DFT (PBEsol) run on 3C-SiC (F-43m), interstitial Ni, charge +1, 1 unpaired electron finished: d(Ni–C) for the nearest C atom among the neighbours of Ni and of its original site = 1.93 Å, nickel–carbon separation (2nd–3rd closest C atoms neighbouring Ni or its initial position) = 1.95 Å, interatomic distance between Ni and the 4th nearest of the carbon atoms neighboring it or its starting position = 2.04 Å, nickel–silicon separation (2 closest Si atoms neighbouring Ni or its initial position) = 2.24 Å, Ni–Si distance for the 3rd nearest Si atom among the neighbors of Ni and of its initial site = 2.25 Å, d(Ni–Si) for the 4th–6th nearest Si atoms among those neighbouring Ni or its original site = 2.33 Å